Calculated properties

Crystal & Symmetry & System & Functional & Remark & Result \\
\hline
lithium oxide (111) contacted by copper(111) & - & - & r2SCAN+rVV10 with HSE06 band edges & this method failed a lab check: a barrier's change between two metals on one substrate & n-type Schottky barrier height 4.89 eV; p-type Schottky barrier height 1.78 eV \\
interface between AgAu and alumina & - & - & DFT-r2SCAN & a learned potential made the glass & electrode work function (WF) after interface cleavage 4.26 eV; work of adhesion W_ad for rigid separation 0.549 J/m² \\
cuprous oxide (111) grown on AlGaN2(110) [wurtzite (10-10)], fit 2 & - & - & r2SCAN+rVV10 & - & work of interfacial separation 2.40 J/m²; shortest distance across the interface 1.79 Å; interface dipole barrier 0.0881 eV \\
lanthanum lutetium oxide (100)/lanthanum indate (100) heterojunction & - & - & r2SCAN+rVV10 with HSE06 band edges & - & barrier height for holes going from LaLuO3 to LaInO3 -0.156 eV; barrier height for electrons going from LaInO3 to LaLuO3 2.05 eV \\
calcium sulfate (100)/palladium thiophosphate (0001) heterojunction & - & - & r2SCAN+rVV10 with HSE06 band edges & - & barrier height for holes going from CaSO4 to Pd3P2S8 -1.40 eV; barrier height for electrons going from Pd3P2S8 to CaSO4 4.30 eV \\
Hg7CdGa16O32 & P-43m & - & r2SCAN+rVV10 & - & computed energy gap 1.24 eV \\
calcium(111) grown on ditungsten carbide (101) & - & - & r2SCAN+rVV10 & - & work of interfacial separation 2.62 J/m²; shortest distance across the interface 2.45 Å; contact potential difference Φ(Ca) − Φ(W2C) -1.25 eV \\
P42/mnm RuO2(110) on P-4m2 InGaAs2(100) [zincblende (110)] & - & - & r2SCAN+rVV10 & this method failed a lab check: work of separation & work of interfacial separation 1.26 J/m² \\
SrPbCdO4 & Pmc21 & partner: Pt(111) & DFT-r2SCAN & - & adhesion work on the Pt(111) surface (r2SCAN meta-GGA) 1.19 J/m²; W_ad/W_coh with Pt(111) (r2SCAN) 0.35; specific interfacial energy in contact with platinum (111) using the r2SCAN functional 1.54 J/m² \\
disilicon dinitride oxide (110)/Ca4P2O(001) heterojunction & - & - & r2SCAN+rVV10 with HSE06 band edges & - & barrier height for holes going from Si2N2O to Ca4P2O -2.32 eV; barrier height for electrons going from Ca4P2O to Si2N2O 2.29 eV \\
tetragonal zirconia(101)/cesium hexachlorostannate (111) heterojunction & - & - & r2SCAN+rVV10 with HSE06 band edges & - & barrier height for holes going from ZrO2 to Cs2SnCl6 0.336 eV; barrier height for electrons going from Cs2SnCl6 to ZrO2 2.11 eV \\
hexagonal intermetallic YNiAl & P-62m & (11-21) surface plane, no spin & DFT-r2SCAN & - & surface formation energy 1.40 J/m² \\
orthorhombic vanadium copper boride V5CuB6 & Pmmn & - & DFT-r2SCAN & - & atomic volume 8.9 Å3/atom \\
vanadium nitride (100) grown on dihafnium silicide (001) & - & - & r2SCAN+rVV10 & - & work of interfacial separation 4.02 J/m²; shortest distance across the interface 2.14 Å; contact potential difference Φ(VN) − Φ(Hf2Si) -0.644 eV \\
lithium chloride (100) grown on CaGeN2(001), fit 2 & - & - & r2SCAN+rVV10 & - & work of interfacial separation 0.778 J/m²; shortest distance across the interface 1.95 Å; interface dipole barrier 0.298 eV \\
tetragonal titanium silicide Ti3Si & P4_2/n & - & DFT-r2SCAN & - & ρ 4.35 g/cm^3; decomposition energy (negative if stable) 8 meV atom⁻¹; cohesive energy (E_coh) 5.21 eV per atom; N(E_F) 0.69 per eV per atom \\
hexagonal titanium vanadium osmium carbide TiV3Os3C2 & P6_3mc & - & DFT-r2SCAN & - & magnetization M 0.00 Bohr magnetons per atom \\
bismuth oxychloride (001)/antimony trisulfide (101) heterojunction, fit 2 & - & - & r2SCAN+rVV10 with HSE06 band edges & - & barrier height for holes going from BiOCl to Sb2S3 -1.75 eV; barrier height for electrons going from Sb2S3 to BiOCl -0.168 eV \\
yttrium dihydride (111) grown on SiGe(110) & - & - & r2SCAN+rVV10 & - & shortest distance across the interface 2.73 Å; interface dipole barrier -2.21 eV \\
Fm-3m NaF(100) on Fm-3m SrO(100) & - & - & r2SCAN+rVV10 & - & work of interfacial separation 0.329 J/m²; shortest distance across the interface 2.50 Å; interface dipole barrier -0.358 eV \\
tellurium trioxide (01-12) grown on GeAsSe(001), fit 2 & - & - & r2SCAN+rVV10 & - & work of interfacial separation 1.05 J/m²; shortest distance across the interface 1.73 Å; interface dipole barrier 3.66 eV \\
orthorhombic BeZnGa4SnGeP8 & Pmn2_1 & - & DFT-r2SCAN & - & magnetization M 0.00 Bohr magnetons per atom \\
strontium telluride (100)/cadmium telluride (100) heterojunction & - & - & r2SCAN+rVV10 with HSE06 band edges & - & barrier height for holes going from SrTe to CdTe -0.420 eV; barrier height for electrons going from CdTe to SrTe 0.486 eV \\
titanium carbide (100) grown on barium stannate (100), fit 2 & - & - & r2SCAN+rVV10 & this method failed a lab check: work of separation & work of interfacial separation 1.29 J/m² \\